compound; method; remark; result
amorphous 54.6Al2O3–31.9HfO2–13.4La2O3 (mol%); r2SCAN+rVV10; a learned potential made the glass; "average Z*(Al) 2.82 e; average Z*(Hf) 4.61 e; average Z*(La) 4.01 e; average Z*(O) -2.10 e"
amorphous 62SiO2–21.1ZnO–9.4B2O3–7.6Al2O3 (mol%); r2SCAN+rVV10; a learned potential made the glass; "average Z*(Al) 2.71 e; average Z*(B) 2.14 e; average Z*(O) -1.64 e; average Z*(Si) 3.18 e; average Z*(Zn) 2.01 e"
amorphous Al45B27Si23Ba5 oxide; r2SCAN+rVV10; "a learned potential made the glass; the cells have voids"; "average Z*(Al) 2.71 e; average Z*(B) 2.12 e; average Z*(Ba) 2.62 e; average Z*(O) -1.66 e; average Z*(Si) 3.10 e"
amorphous Si0.8B0.2O0.706N0.796; r2SCAN+rVV10; "a learned potential made the glass; the cells have voids"; "average Z*(B) 2.07 e; average Z*(N) -2.14 e; average Z*(O) -1.84 e; average Z*(Si) 3.22 e"
amorphous 93.6SiO2–6.4B2O3 (mol%); r2SCAN+rVV10; "a learned potential made the glass; the cells have voids"; "average Z*(B) 2.18 e; average Z*(O) -1.57 e; average Z*(Si) 3.17 e"
amorphous C86B8H6 (ρ = 3.199 g/cm³); r2SCAN+rVV10; "a learned potential made the glass; the glass is under strong stress"; "average Z*(B) 1.02 e; average Z*(C) -0.10 e; average Z*(H) 0.03 e"
amorphous 92.5TiO2–7.5Ta2O5 (mol%); r2SCAN+rVV10; a learned potential made the glass; "average Z*(O) -2.66 e; average Z*(Ta) 6.81 e; average Z*(Ti) 5.31 e"
amorphous 57.5Ta2O5–29.9TiO2–12.6ZrO2 (mol%); r2SCAN+rVV10; a learned potential made the glass; "average Z*(O) -2.53 e; average Z*(Ta) 6.33 e; average Z*(Ti) 4.85 e; average Z*(Zr) 5.49 e"
amorphous Si0.51Al0.39Zr0.1O0.921N0.589; r2SCAN+rVV10; a learned potential made the glass; "average Z*(Al) 2.82 e; average Z*(N) -2.33 e; average Z*(O) -1.97 e; average Z*(Si) 3.24 e; average Z*(Zr) 4.40 e"
amorphous 60.9ZrO2–14.9La2O3–13.8TiO2–10.3SiO2 (mol%); r2SCAN+rVV10; a learned potential made the glass; "average Z*(La) 4.32 e; average Z*(O) -2.48 e; average Z*(Si) 3.42 e; average Z*(Ti) 4.60 e; average Z*(Zr) 5.01 e"
amorphous 70.5SiO2–10.4CaO–13.2Na2O–5.9MgO (mol%); r2SCAN+rVV10; a learned potential made the glass; "average Z*(Ca) 2.28 e; average Z*(Mg) 1.95 e; average Z*(Na) 1.08 e; average Z*(O) -1.64 e; average Z*(Si) 3.07 e"
amorphous 93HfO2–7Ta2O5 (mol%); r2SCAN+rVV10; a learned potential made the glass; "average Z*(Hf) 5.03 e; average Z*(O) -2.47 e; average Z*(Ta) 5.64 e"